DFT results

H-terminated Si(001)-(2×1) except at the reaction site, reaction SiH2Cl* + H* → SiH2* + HCl(g) (elimination from an adsorbed fragment; the group's Cl leaves with the other site's H) at the two atoms of one dimer (Ge-SiH2Cl and Ge-H), 2.36 nm² cell | ωB97M-V//r²SCAN+rVV10 (remark: not checked against measurements; a lower path may exist) | activation barrier (from the start of the path) 3.07 eV
Si(100)-2×1 surface with one NH2 and one H per dimer and all NH2 groups aligned on one side of the row, reaction N-H* + Si2Cl6 → N-Si(SiCl3)Cl2* + HCl (first ligand exchange; SiCl3 = trichlorosilyl), 1.18 nm² cell | rev-vdW-DF2//r²SCAN+rVV10 (remark: r2SCAN+rVV10 missed its lab check on barriers) | activation barrier (from the adsorbed state) 0.20 eV | transition-state energy (relative to the separated reactants) -0.53 eV | reverse barrier (from the adsorbed products) 0.57 eV | overall barrier (largest rise from any state to a later one, desorption included) 0.83 eV
amorphous SiO2 with 4.1 OH groups per square nanometer, reaction O-H* + (O)2AlEt* → (O)3Al* + C2H6 (later ligand exchange; following O-H* + AlEt3 → O-AlEt2* + C2H6 and then O-H* + O-AlEt2* → (O)2AlEt* + C2H6; the grafted Al is bonded to two O of the surface), 1.45 nm² cell | r²SCAN+rVV10 (remark: this method missed its lab check on barriers; may be largely strain; one patch of a glass that a learned potential made) | activation barrier 1.29 eV
bare Mo(110) surface, reaction iPrOH → OiPr* + H* (by O-H scission; iPrOH = isopropanol), 1.12 nm² cell | RPBE//r²SCAN+rVV10 (remark: r2SCAN+rVV10 missed its lab check on barriers) | activation barrier (from the adsorbed state) 0.38 eV | transition-state energy (relative to the separated reactants) 0.25 eV
Si3N4(0001) (β phase) covered by NH2 at 6.0 per nm² and NH at 6.0 per nm², etch step (*N)2(*NH)SiF + H2(g) → (*N)2SiHF···*NH2 (H2 adding across the Si-N back bond (to *NH)), 1.50 nm² cell | rev-vdW-DF2//r²SCAN+rVV10 (remark: r2SCAN+rVV10 missed its lab check on barriers) | activation barrier (from the adsorbed state) 2.62 eV | transition-state energy (relative to the separated reactants) 2.59 eV | reverse barrier 0.89 eV
amorphous Al2O3 surface bearing 7.2 OH groups per nm², reaction C6H4N3* + H2 → benzotriazole + H* at a full inhibitor layer of benzotriazole (bound by benzotriazole + OH* → C6H4N3* + H2O; 3.6 per nm²), 1.11 nm² cell | ωB97M-V//r²SCAN+rVV10 (remark: r2SCAN+rVV10 missed its lab check on layers' densities and losses; includes a surface proton's move; one patch of a glass that a learned potential made; other bonds change too; the slab has a lower form) | activation barrier (from the adsorbed state) 1.66 eV
H/Ru(0001) (θ = 1 ML, fcc hollows), reaction HfCp(NMe2)3 → Hf(C5H5)(NMe2)2* + NMe2* (HfCp(NMe2)3 = (cyclopentadienyl)tris(dimethylamido)hafnium), 1.01 nm² cell | optB88-vdW//r²SCAN+rVV10 (remark: r2SCAN+rVV10 missed its lab check on barriers; a lower path may exist; a lower, reacted state exists; crowded by its periodic images) | activation barrier (from the adsorbed state) 2.06 eV
AlN(0001) surface terminated by NH2 on three quarters of the top Al and by NH3 on the remaining quarter, reaction NH2* + BuPO3H2 → O2P(OH)Bu* + NH3 (BuPO3H2 = butylphosphonic acid), 1.00 nm² cell | optB88-vdW//r²SCAN+rVV10 (remark: r2SCAN+rVV10 missed its lab check on barriers; a higher saddle may lie on the way; the polar slab has an unscreened field) | activation barrier (from the adsorbed state) 3.05 eV | transition-state energy (relative to the separated reactants) 1.99 eV